crystal & space group & system & functional & remark & result \\
\hline
loss of one H atom from adsorbed CH3CH(CH3)OH to the Cu(111) surface, leaving CH3CH(CH2)OH* and H* & - & - & RPBE//rev-vdW-DF2 & the reactant is unbound in this method, so this means little & forward activation barrier from the adsorbed reactant 1.76 eV \\
one Bi atom on free-standing monolayer 1H-MoS2 with O in place of one S of the upper face & - & - & RPBE on r2SCAN+rVV10 geometries & not checked against measurements; assumes that the spin changes freely & E_a for penetration of the sheet from above, from the landing site 7.66 eV; penetration barrier from below, relative to the landing site 7.67 eV \\
glassy In2O3 & - & O atom (bonded to 4 In; 3.96 Å from the defect) at interstitial H (charge -1; as H on metal; nearest metals In at 1.9 Å, In at 1.9 Å, In at 2.7 Å, In at 2.7 Å and In at 3.4 Å) & HSE06 on r2SCAN geometries & such values missed their lab check; a learned potential made the glass; usually not the lowest form at this charge; includes a lasting rearrangement of the glass & ¹⁷O NMR quadrupolar coupling parameter C_Q -2.27 MHz \\
beta-ZrNiH & Cmcm & after r2SCAN structural relaxation, unit cell with a < c < b & HSE06 + Boltzmann transport with a constant relaxation time & the same calculation in r2SCAN missed its lab check on Hall coefficients for a constant mean free path; so anisotropic that a polycrystal's value can lie far from the mean & low-field ordinary Hall constant at 295 K for a field applied along the a direction (positive if hole-like) -0.024 ×10⁻¹⁰ m³/C; ordinary low-field Hall coefficient R_H for B ∥ b at 295 K (negative for electrons) 0.555 ×10⁻¹⁰ m³/C; low-field ordinary R_H (295 K, H ∥ c) 2.21 ×10⁻¹⁰ m³/C; orientation-averaged normal Hall coefficient at 295 K (low field, negative for n-type conduction) 0.914 ×10⁻¹⁰ m³/C \\
alpha-quartz SiO2 & - & pair made of C replacing Si and F replacing O, charge 0, spin 1/2, about C1 symmetry, nucleus: O with 1 C at 1.37 Å and 1 Si at 1.64 Å, 1.37 Å from the atom with the most spin & HSE06 & - & p-projected spin magnetization within the atom's PAW sphere 0.065 electrons \\
single Mn atom on free-standing graphene with a divacancy co-doped by N and O alternating over its 4 rim sites & - & - & HSE06+rVV10 on r2SCAN+rVV10 geometries & the same calculation in r2SCAN+rVV10 missed its lab check & maximum binding energy over all sites, relative to the free atom (positive = bound) 2.84 eV; energy at the penetration transition state, referenced to the free atom -2.62 eV; energy at the global minimum site vs. adatom on the pristine sheet -2.81 eV; saddle-point energy for permeation through the sheet, relative to an adatom on the pristine sheet -2.59 eV \\
aqueous conversion of [Sn(C2H6O7P2)(H2O)3] (roughly square pyramidal, singlet, ligand bound by 2 phosphoryl O, protonated at alcohol O and phosphoryl O ×2) to [Sn(C2H6O7P2)(H2O)2] (seesaw, singlet, ligand bound by 2 phosphoryl O, protonated at alcohol O and phosphoryl O ×2) & - & balanced by liquid water; ligand, in any protonation state: 1-hydroxyethane-1,1-diphosphonate & PBE0-D3(BJ)/SMD//B3LYP-D4 with no outer waters & not checked against measurements & ΔG⦵ at 25 °C -9.6 kJ/mol \\
loss of F⁻ from gaseous ZrF4⁻ to give ZrF3 & - & - & ωB97M-V//ωB97X-D3(BJ) & not checked against measurements & dissociation energy D_0 3.93 eV \\
TiF4 on a clean germanium (100) surface, p(2×2) reconstruction with asymmetric (buckled) dimers & - & 0.78 intact molecules per nm² & ωB97M-V//r2SCAN+rVV10 & the same calculation in r2SCAN+rVV10 missed its lab check & E_slab+ads − E_slab − E_ads,free -0.60 eV \\
amorphous indium gallium oxide (In:Ga = 1:1 in atomic ratio) with interstitial oxygen & - & at a site where it rests at charge 0 as a peroxide ion, with O bonded to In at 2.19 Å, In at 2.24 Å, Ga at 2.33 Å, and O bonded to Ga at 1.87 Å, In at 2.36 Å & HSE06 & a learned potential made the glass; not checked against measurements, and a related check on crystals missed; a single hole may be bound too weakly; one site in one model & effective U parameter (correlation energy) -0.21 eV \\
freestanding HfO2 membrane with (011) faces and 4 cation layers, derived from the polar oIII polymorph (Pca2_1) & - & polarized along c, with OH⁻ and H⁺ bound to the positive and negative surfaces respectively, each at a coverage of 1 per 37 Å² & one-shot HSE06 on r2SCAN+rVV10 orbitals and geometries & this method missed its lab check; sensitive to the arrangement of H; the k-mesh can miss a band edge & bulk-based ionization potential (IP) of the positive polar face 8.12 eV; ionization energy from the bulk VBM at the negative polar surface 6.95 eV \\
gas-phase dissociation 1-C4F8 → CF2CFCF2CF2 + F & - & parent molecule: octafluoro-1-butene & B2GP-PLYP-D3(BJ)//ωB97X-D3(BJ) & not checked against measurements & BDE at 0 K 5.23 eV \\
amorphous In-Ga-Zn oxide (In:Ga:Zn = 1:2:1) & - & O atom (bonded to 3 In and 1 Ga; 3.07 Å from the defect) at interstitial H (charge -1; as H on metal; nearest metals In at 1.8 Å, Ga at 2.2 Å, Ga at 2.7 Å, Zn at 3.1 Å and In at 3.1 Å) & r²SCAN & such values missed their lab check; a learned potential made the glass; usually not the lowest form at this charge & ¹⁷O NMR quadrupolar coupling parameter C_Q -1.46 MHz; η_Q 0.66 \\
Mg2Ni3Si Laves phase & - & (0001) single crystal, in-plane transport perpendicular to [11-20], fully diffuse surface scattering (p = 0) & r2SCAN + a Boltzmann size-effect model & not checked against measurements; its bulk resistivity comes from a calculation that missed its lab check & resistivity at 295 K for a film thickness of 5 nm 68.3 μΩ·cm; resistivity at 295 K for a film thickness of 10 nm 47.9 μΩ·cm; resistivity at 295 K for a film thickness of 20 nm 35.8 μΩ·cm \\
otherwise H-passivated Ge(001)-2×1 surface & - & reaction SiH2Cl2(g) → SiH2Cl* + Cl* (dissociative adsorption; SiH2Cl goes to the Ge atom and Cl to the Si atom) at the two atoms of one dimer (bare Ge and bare Si), periodic surface cell, 2.56 nm² & RPBE//r2SCAN+rVV10 & not checked against measurements & precursor-state adsorption energy before reaction (negative = bound) 0.11 eV; reaction energy ΔE, separated reactants → product -1.20 eV \\
H-passivated Si(100)-2×1 with each dimer atom bonded to one H & - & reaction MoO2Br2 → MoO2Br* + Br* (opening one of the surface's Si-Si bonds), simulation cell cross-section 1.18 nm² & optB88-vdW//r2SCAN+rVV10 & not checked against measurements & reaction energy with the products still adsorbed, referenced to the separated reactants 0.00 eV \\